a rutile cell of 16 TiO2 formula units in which 1 Al and 1 Ta occupy Ti sites (lowest arrangement found, stress-free, space group Fmmm, the ideal rutile cell's axes a ≤ b) was studied in LDA (remark: the same calculation in r2SCAN+rVV10 missed its lab check; undoped rutile TiO2 comes out much too soft), where its soft-mode frequency along the a axis equals 78 cm^-1, its soft-mode frequency along the b axis equals 78 cm^-1, its soft-mode frequency (E ∥ c) equals 83 cm^-1, its soft-mode fraction of the ionic dielectric tensor component ε_ion,aa equals 0.19, its fractional soft-mode contribution to ε_ion along b equals 0.19 and its soft-mode fraction of the ionic dielectric tensor component ε_ion,cc equals 0.13.